DFT results

Formula & Case & Theory & Remark & Bader charge of that O [e] \\
\hline
interstitial O in amorphous Ga-Zn oxide (Ga:Zn = 1:5) & charge -1, with O bonded to Zn at 1.91 Å, Ga at 1.95 Å, Zn at 2.03 Å, Zn at 2.46 Å & r²SCAN & a learned potential made the glass; a lower form of another sort isn't counted & -1.13 \\
interstitial O in amorphous In-Ga oxide (In:Ga = 3:1) & charge -1, with O bonded to In at 2.10 Å, In at 2.14 Å, In at 2.20 Å, In at 2.39 Å & r²SCAN & a learned potential made the glass & -1.30 \\
interstitial O in amorphous In-Ga oxide (In:Ga = 1:2) & charge -1, with O bonded to Ga at 1.90 Å, Ga at 1.95 Å, In at 2.28 Å & r²SCAN & a learned potential made the glass & -1.07 \\
oxygen interstitial defect in a-In-Zn-O, In/Zn = 1/1 & charge -1, with O bonded to In at 2.10 Å, In at 2.13 Å, In at 2.13 Å & r²SCAN & a learned potential made the glass & -1.15 \\
O_i in amorphous InGaZnO$_{4}$ & charge -1, with O bonded to Ga at 1.88 Å, Zn at 2.02 Å, In at 2.26 Å & r²SCAN & a learned potential made the glass; a lower form of another sort isn't counted & -1.13 \\
oxygen interstitial defect in a-Ga-Zn-O, Ga/Zn = 5/1 & charge -1, with O bonded to Ga at 1.83 Å, Zn at 1.87 Å, Ga at 1.89 Å & r²SCAN & a learned potential made the glass & -1.29 \\
O at an interstitial site in amorphous In-Ga-Zn oxide (In:Ga:Zn = 5:1:3 at. ratio) & charge -1, with O bonded to Ga at 2.01 Å, Zn at 2.02 Å, In at 2.12 Å, In at 2.14 Å & r²SCAN & a learned potential made the glass & -1.28 \\
O at an interstitial site in amorphous In-Ga-Zn oxide (In:Ga:Zn = 2:1:1 at. ratio) & charge -1, with O bonded to Zn at 1.89 Å, Ga at 1.99 Å, In at 2.22 Å & r²SCAN & a learned potential made the glass & -0.99 \\
O at an interstitial site in amorphous In-Ga-Zn oxide (In:Ga:Zn = 3:1:1 at. ratio) & charge -1, with O bonded to Ga at 1.93 Å, In at 2.06 Å, In at 2.18 Å & r²SCAN & a learned potential made the glass; a lower form of another sort isn't counted & -1.16 \\
oxygen interstitial defect in a-In-Zn-O, In/Zn = 5/1 & charge -1, with O bonded to In at 2.17 Å, In at 2.19 Å, In at 2.32 Å & r²SCAN & a learned potential made the glass & -0.96 \\
interstitial O in amorphous In-Ga oxide (In:Ga = 1:5) & charge -1, with O bonded to Ga at 2.14 Å, In at 2.20 Å, In at 2.22 Å & r²SCAN & a learned potential made the glass & -0.87 \\
O at an interstitial site in amorphous In-Ga-Zn oxide (In:Ga:Zn = 10:1:1 at. ratio) & charge -1, with O bonded to Ga at 1.88 Å, In at 2.09 Å, In at 2.10 Å & r²SCAN & a learned potential made the glass & -1.29 \\
O at an interstitial site in amorphous In-Ga-Zn oxide (In:Ga:Zn = 1:3:2 at. ratio) & charge -1, with O bonded to Ga at 1.88 Å, In at 2.10 Å, In at 2.17 Å & r²SCAN & a learned potential made the glass & -1.07 \\
interstitial O in amorphous In-Ga-Zn oxide (In:Ga:Zn = 1:4:1) & charge -1, with O bonded to Ga at 1.84 Å, Ga at 1.98 Å & r²SCAN & a learned potential made the glass; a lower form of another sort isn't counted; the holes would rather be in the valence band & -0.98 \\
O at an interstitial site in amorphous In-Ga-Zn oxide (In:Ga:Zn = 5:1:6 at. ratio) & charge -1, with O bonded to In at 2.10 Å, In at 2.17 Å & r²SCAN & a learned potential made the glass & -0.95 \\
O at an interstitial site in amorphous In-Ga-Zn oxide (In:Ga:Zn = 2:1:3 at. ratio) & charge -1, with O bonded to Zn at 1.96 Å, Ga at 2.01 Å, Zn at 2.07 Å, Zn at 2.37 Å & r²SCAN & a learned potential made the glass; a lower form of another sort isn't counted & -1.06 \\
O at an interstitial site in amorphous In-Ga-Zn oxide (In:Ga:Zn = 4:1:1 at. ratio) & charge -1, with O bonded to Zn at 1.88 Å, In at 2.14 Å, In at 2.32 Å & r²SCAN & a learned potential made the glass & -1.03 \\
O at an interstitial site in amorphous In-Ga-Zn oxide (In:Ga:Zn = 1:1:4 at. ratio) & charge -1, with O bonded to Zn at 1.98 Å, Zn at 2.04 Å, Zn at 2.15 Å, Zn at 2.17 Å & r²SCAN & a learned potential made the glass & -1.09 \\
O at an interstitial site in amorphous In-Ga-Zn oxide (In:Ga:Zn = 3:2:1 at. ratio) & charge -1, with O bonded to Ga at 1.88 Å, Zn at 1.93 Å, In at 2.19 Å & r²SCAN & a learned potential made the glass & -1.13 \\
interstitial O in amorphous In2O3 & charge -1, with O bonded to In at 2.14 Å, In at 2.15 Å, In at 2.25 Å & r²SCAN & a learned potential made the glass & -0.99 \\
oxygen interstitial defect in a-Ga-Zn-O, Ga/Zn = 1/1 & charge -1, with O bonded to Zn at 1.94 Å, Ga at 1.94 Å, Zn at 1.99 Å & r²SCAN & a learned potential made the glass & -0.93 \\
interstitial O in amorphous In-Ga-Zn oxide (In:Ga:Zn = 1:3:6) & charge -1, with O bonded to Zn at 1.96 Å, Zn at 2.15 Å, Ga at 2.16 Å, In at 2.30 Å, Zn at 2.35 Å & r²SCAN & a learned potential made the glass & -1.11 \\
oxygen interstitial defect in a-Ga-Zn-O, Ga/Zn = 1/2 & charge -1, with O bonded to Zn at 1.96 Å, Zn at 1.98 Å, Zn at 2.06 Å & r²SCAN & a learned potential made the glass & -0.88 \\
O at an interstitial site in amorphous In-Ga-Zn oxide (In:Ga:Zn = 4:2:3 at. ratio) & charge -1, with O bonded to Zn at 2.03 Å, In at 2.18 Å & r²SCAN & a learned potential made the glass & -0.83 \\
O at an interstitial site in amorphous In-Ga-Zn oxide (In:Ga:Zn = 1:2:1 at. ratio) & charge -1, with O bonded to Zn at 2.03 Å, Ga at 2.03 Å, Ga at 2.10 Å, Zn at 2.14 Å & r²SCAN & a learned potential made the glass & -1.02 \\
interstitial O in amorphous In-Ga-Zn oxide (In:Ga:Zn = 2:3:1) & charge -1, with O bonded to In at 2.09 Å, In at 2.21 Å & r²SCAN & a learned potential made the glass & -0.85 \\
oxygen interstitial defect in a-In-Zn-O, In/Zn = 1/2 & charge -1, with O bonded to In at 2.14 Å, In at 2.22 Å & r²SCAN & a learned potential made the glass; a lower form of another sort isn't counted; the holes would rather be in the valence band & -0.93 \\